First-principles data

When the gas-phase dissociation OsMe4 → OsMe3 + CH3 is calculated with r2SCAN-D4//ωB97X-D3(BJ) (remark: not checked against measurements), the bond strength (BDE, 0 K) is 2.89 eV. When the gas-phase dissociation NiCpF → NiF + Cp is calculated with B2GP-PLYP-D3(BJ)//ωB97X-D3(BJ) (remark: not checked against measurements), the bond strength (BDE, 0 K) is 3.20 eV. We ran ωB97M-V//ωB97X-D3(BJ) on the gas-phase dissociation CoCp(C2H4) → CoCp + C2H4 (remark: not checked against measurements) and found that its bond strength (BDE, 0 K) is 1.70 eV. When BO(OH) → B(OH) + O (gas phase) is calculated with r2SCAN-D4//ωB97X-D3(BJ) (remark: not checked against measurements), the bond strength (BDE, 0 K) is 7.86 eV. We ran ωB97M-V//ωB97X-D3(BJ) on VOBr3 → VOBr2 + Br (gas phase) (remark: not checked against measurements; unsure, as CCSD(T) disagrees) and found that its bond strength (BDE, 0 K) is 2.29 eV. We ran ωB97M-V//ωB97X-D3(BJ) on the removal of PF3 from gaseous Rh(PF3)2 to leave Rh(PF3) (remark: not checked against measurements) and found that its bond strength (BDE, 0 K) is 1.29 eV. When MoOCl → MoO + Cl (gas phase) is calculated with ωB97M-V//ωB97X-D3(BJ) (remark: not checked against measurements), the bond strength (BDE, 0 K) is 4.74 eV. When the gas-phase dissociation GeH3(iBu) → GeH3 + iBu is calculated with B2GP-PLYP-D3(BJ)//ωB97X-D3(BJ) (remark: not checked against measurements), the bond strength (BDE, 0 K) is 3.20 eV. When WF2Cl4 → WF2Cl3 + Cl (gas phase) is calculated with r2SCAN-D4//ωB97X-D3(BJ) (remark: not checked against measurements), the bond strength (BDE, 0 K) is 2.77 eV. When the removal of SH from gaseous SeH(SH) to leave SeH is calculated with B2GP-PLYP-D3(BJ)//ωB97X-D3(BJ) (remark: not checked against measurements), the bond strength (BDE, 0 K) is 2.27 eV. When SnH(OH)3 → Sn(OH)3 + H (gas phase) is calculated with ωB97M-V//ωB97X-D3(BJ) (remark: not checked against measurements), the bond strength (BDE, 0 K) is 3.04 eV. When the gas-phase dissociation InH(NMe2) → In(NMe2) + H is calculated with CCSD(T)//ωB97X-D3(BJ) (remark: not checked against measurements), the bond strength (BDE, 0 K) is 1.03 eV.